Simulation summary

Pt (No. 225), substitutional Rh solute on the Pt site at a coherent (111) twin boundary by DFT (r2SCAN) => μ(Rh) at the nearest site to the fault plane 0.76 Bohr magnetons, magnetic moment of Rh far from the fault 0.69 Bohr magnetons
Ti5Si3 (P63/mcm), Rh migration by the interstitial mechanism by DFT (r2SCAN) (remark: a structure wasn't relaxed in its final electronic state) => local magnetic moment on Rh in the transition state 0 Bohr magnetons, saddle-point relaxation volume 16.3 Å^3, minimum Rh-Ti distance at the transition state 2.31 Å, minimum Rh-Si distance at the transition state 2.68 Å